Simulation summary

According to rev-vdW-DF2, tetragonal triuranium silicide has a lattice constant a of 5.980 Å and a lattice constant c of 8.520 Å. In the lab, U3Si (I4/mcm) shows a = 6.029, c = 8.696 Å (tI16).
According to r2SCAN+rVV10, corrected for spin-orbit coupling, K3NaSn3Se8 (P4/nbm) has a formation energy of -0.92 eV per atom.